At the MEAM (force field) level, Pd [Im-3m] shows an energy relative to the hcp structure of 149.5 meV/atom.
According to PET-MAD-S 1.6 (machine-learned potential), hcp copper (input structure in space group P-3m1) has an energy relative to the hcp structure of 0.00 meV/atom.
According to DFT-LDA, Tl [Fm-3m] (remark: doubtful) has an energy relative to the hcp structure of 20.52 meV/atom.